First-principles data

When Ba3InSb3 (space group Pnma) is calculated with r2SCAN+rVV10, the VB1–VB2 splitting is 0.00 eV.